Calculated properties

crystal; space group; case; theory; remark; result
monoclinic ruthenium tetroxide; C2/c; -; SCAN; doubtful; hole effective mass mh* harmonically averaged over directions 4.667 m_0
trigonal GaSF; P3m1; at 0.5 GPa; vdW-DF2; -; hole effective mass mh* harmonically averaged over directions 1.753 m_0
tetragonal lanthanum tantalate; I4₁/a; at 20 GPa; r2SCAN; -; hole effective mass mh* harmonically averaged over directions 2.067 m_0
MgTa2O6; P42/mnm; -3% uniaxial strain along [110]; r2SCAN+SOC; -; "hole effective mass mh* harmonically averaged over directions 1.830 m_0; total energy per atom referenced to zero strain 12.70 meV atom⁻¹; uniaxial stress (tension positive) -12.14 GPa"
monoclinic SbB₃N₄; Cm; in the AlB₃N₄ lattice; GFN1-xTB (tight binding); doubtful: it relaxed to a cell whose proportions differ from the given one's by over 8%; "hole effective mass mh* harmonically averaged over directions 2.152 m_0; Hill shear modulus 54.78 GPa; polycrystalline Young's modulus (Hill) 143.7 GPa; Poisson's ratio (Voigt–Reuss–Hill average) 0.311"
trigonal Mg₄PbSiO₈; P3m1; -; r2SCAN; -; "hole effective mass mh* harmonically averaged over directions 5.758 m_0; median of the energy distribution of optical transitions 9.593 eV"
rhombohedral carbonyl sulfide; R3m; at 1.5 GPa; r2SCAN+D3(BJ); -; hole effective mass mh* harmonically averaged over directions 2.913 m_0
orthorhombic Br₃F; Cmc2₁; at 6 GPa; optPBE-vdW; -; hole effective mass mh* harmonically averaged over directions 1.418 m_0